[ωB97M-V//r2SCAN+rVV10] Si(100)(2×1)-Cl, one Cl atop each dimer atom, etch step (*Si)2SiCl2 + Cl2(g) → (*Si)SiCl3 + *SiCl (Cl2 breaking the Si-Si back bond; once the site has reacted with 1 Cl2), 1.18 nm² slab cell (remark: r2SCAN+rVV10 missed its lab check on barriers; a lower path may exist; includes the strain of a crowded layer): activation barrier (from the adsorbed state) = 0.72 eV, transition-state energy (relative to the separated reactants) = 0.51 eV, reverse barrier = 3.41 eV, overall barrier (largest rise from any state to a later one) = 0.72 eV
[RPBE//r2SCAN+rVV10] Si₀.₅Ge₀.₅(100) (2×1) reconstruction with one H on each atom of the dimers, etch step (*Ge)(*Si)SiF2 + HF(g) + H2O(g) → (*Si)SiF3 + *GeH + H2O(g) (HF breaking the Si-Ge back bond, with H2O as the proton's relay; once the site has reacted with 1 HF), Si centre initially coordinated by F at 1.60 and 1.60 Å, Si at 2.35 Å and Ge at 2.38 Å, 1.22 nm² supercell (remark: r2SCAN+rVV10 missed its lab check on barriers; a lower path may exist; one random arrangement of the alloy): activation barrier (from the adsorbed state) = 1.40 eV, transition-state energy (relative to the separated reactants) = 1.18 eV, reverse barrier (from the adsorbed products) = 1.39 eV
[r2SCAN+rVV10] α-cristobalite SiO₂(101) with single silanols (one OH per surface Si) at 4.9 per nm², reaction O-Hf(NEtMe)3* + H2 → O-HfH(NEtMe)2* + HNEtMe (co-reactant's ligand exchange; following O-H* + Hf(NEtMe)4 → O-Hf(NEtMe)3* + HNEtMe; the grafted Hf is bonded to one O and one OH of the surface), in-plane supercell area 1.63 nm² (remark: this method missed its lab check on barriers; a lower path may exist): activation barrier (from the adsorbed state) = 1.03 eV, transition-state energy (relative to the separated reactants) = 0.94 eV, reverse barrier (from the adsorbed products) = 0.50 eV, overall barrier (largest rise from any state to a later one, desorption included) = 1.19 eV
[HSE06-D3(BJ)//r2SCAN+rVV10] β-Si₃N₄(0001) with a mixed termination of 6.0 NH₂ nm⁻² and 6.0 NH nm⁻², etch step (*N)2(*NH)ZrF + H2O(g) → (*N)2ZrF(OH)···*NH2 (H2O adding across the Zr-N back bond (to *NH); Zr in place of the reacting Si atom; the site also has a dative bond to *NH), A_cell = 1.50 nm² (remark: r2SCAN+rVV10 missed its lab check on barriers): activation barrier (from the adsorbed state) = 0.46 eV, transition-state energy (relative to the separated reactants) = -0.21 eV, reverse barrier = 0.77 eV
[RPBE//r2SCAN+rVV10] Ge(100)(2×1)-Cl, one Cl atop each dimer atom, etch step (*Ge)GeCl3 + Cl(g) → *Ge• + GeCl4(g) (Cl• breaking the last Ge-Ge back bond; once the site has reacted with 2 Cl2), 1.28 nm² slab cell (remark: r2SCAN+rVV10 missed its lab check on barriers; includes the strain of a crowded layer; semilocal DFT tends to lower or remove radicals' barriers): activation barrier (from the adsorbed state) = 0.39 eV, reverse barrier (from the adsorbed products) = 4.81 eV, overall barrier (largest rise from any state to a later one, desorption included) = 0.39 eV
[optB88-vdW//r2SCAN+rVV10] 4H-SiC(0001) with each outermost Si atom capped by a single OH, reaction Ru(tmm)(CO)3 → Ru(tmm)(CO)2* + CO (Ru(tmm)(CO)3 = tricarbonyl(trimethylenemethane)ruthenium), in-plane cell area 0.98 nm² (remark: r2SCAN+rVV10 missed its lab check on barriers; a higher saddle may lie on the way; on the hexagonally stacked one of this polytype's two terraces): activation barrier (from the adsorbed state) = 1.75 eV, transition-state energy (relative to the separated reactants) = 1.16 eV
[r2SCAN+rVV10] bare tungsten(110), reaction Ru(EtCp)(NC4H4) → Ru(EtCp)* + NC4H4* (Ru(EtCp)(NC4H4) = (ethylcyclopentadienyl)(pyrrolyl)ruthenium), in-plane cell area 1.13 nm² (remark: this method missed its lab check on barriers; a higher saddle may lie on the way; crowded by its periodic images; the adsorbed molecule has a nearly broken bond): activation barrier (from the adsorbed state) = 1.37 eV
[r2SCAN+rVV10] clean TiN(100), reaction Ru(dmbd)(CO)3 → Ru(dmbd)(CO)2* + CO* (Ru(dmbd)(CO)3 = tricarbonyl(2,3-dimethylbutadiene)ruthenium), in-plane cell area 1.16 nm² (remark: this method missed its lab check on barriers): activation barrier (from the adsorbed state) = 0.80 eV, transition-state energy (relative to the separated reactants) = -0.99 eV
[HSE06-D3(BJ)//r2SCAN+rVV10] bare anatase TiO2(101), etch step SF6(g) → F (on 1 Ti) + SF5 (on 1 O) (SF6 breaking its S-F bond), 1.16 nm² cell (remark: not checked against measurements): activation barrier (from the adsorbed state) = 2.71 eV, transition-state energy (relative to the separated reactants) = 2.37 eV, reverse barrier = 3.59 eV, overall barrier (largest rise from any state to a later one) = 2.71 eV
[r2SCAN+rVV10] hydroxylated α-Al2O3(0001), with 15.3 bridging OH per nm², reaction O-SiMe3* + ZnEt2 → O-ZnEt* + SiMe3Et (inhibitor's displacement; following O-H* + SiMe3(NMe2) → O-SiMe3* + HNMe2; the grafted Si is bonded to one O of the surface), 1.37 nm² cell (remark: not checked against measurements; a lower path may exist): activation barrier (from the adsorbed state) = 3.50 eV, transition-state energy (relative to the separated reactants) = 2.68 eV, reverse barrier (from the adsorbed products) = 3.34 eV, overall barrier (largest rise from any state to a later one, desorption included) = 3.50 eV
[ωB97M-V//r2SCAN+rVV10] AlN(0001), with NH2 on three in four of the top Al atoms and NH3 on the rest, carrying the product of N-H* + Mo(NtBu)2(NMe2)2 → N-Mo(NtBu)2(NMe2)* + HNMe2, reaction Mo(NtBu)2(NMe2)* + H2 → MoH(NtBu)2* + HNMe2, in-plane cell area 1.00 nm² (remark: not checked against measurements; the adsorbed and transition states count from slightly different forms of the surface; the polar slab has an unscreened field; the precursor's own reaction is doubtful; the reference surface relaxed to a lower form): activation barrier (from the adsorbed state) = 1.90 eV
[ωB97M-V//r2SCAN+rVV10] otherwise H-covered GaN(0001), reaction Al(CH3)3(g) + NH2* → NH(Al(CH3)2)* + CH4(g) (exchange with a surface group; the two bonds swap partners) at a surface Ga atom, H on three top atoms in four, a neighbouring Ga bears H, 1.05 nm² cell (remark: not checked against measurements; other bonds change too; the surface rearranged as it relaxed): activation barrier (from the start of the path) = 2.01 eV, transition-state energy (relative to the separated reactants) = -0.43 eV, reverse barrier (from the adsorbed products) = 1.60 eV
[optB88-vdW//r2SCAN+rVV10] bare copper(111), reaction benzotriazole → C6H4N3* + H* (by C-H scission), in-plane cell area 0.88 nm² (remark: r2SCAN+rVV10 missed its lab check on barriers): activation barrier (from the adsorbed state) = 1.27 eV, transition-state energy (relative to the separated reactants) = 0.40 eV
[r2SCAN+rVV10] amorphous InGaZnO₄ film surface with an areal OH density of 6.9/nm², reaction O-H* + MoO2Cl2 → O-MoOCl2(OH)*, in-plane cell area 1.16 nm² (remark: this method missed its lab check on barriers; a lower path may exist; one patch of a glass that a learned potential made; the adsorbed molecule has a nearly broken bond; the slab has a lower form): activation barrier (from the adsorbed state) = 0.86 eV
[r2SCAN+rVV10] hydroxylated monoclinic HfO2(001), with 7.6 bridging OH per nm², etch step *Hf + *OH + HF(g) + H2O(g) → *Hf-F + H2O(g) + H2O(g) (HF turning OH into H2O, with H2O as the proton's relay), 1.06 nm² cell (remark: not checked against measurements; a lower path may exist; the barrier may be largely the molecule's release from another site): activation barrier (from the adsorbed state) = 0.15 eV, transition-state energy (relative to the separated reactants) = -1.58 eV, reverse barrier (from the adsorbed products) = 0.20 eV
[rev-vdW-DF2//r2SCAN+rVV10] bare InP (001) slab with a mixed-dimer 2×4 reconstruction, reaction GaCl3(g) → GaCl2* + Cl* (dissociative adsorption; GaCl2 goes to the P atom and Cl to the In atom) at the two atoms of one dimer (bare In and bare P), in-plane supercell area 2.77 nm² (remark: r2SCAN+rVV10 missed its lab check on barriers; the saddle may be that of another motion): activation barrier (from the adsorbed state) = 0.34 eV, transition-state energy (relative to the separated reactants) = -1.49 eV, reverse barrier = 0.00 eV, overall barrier (largest rise from any state to a later one) = 0.34 eV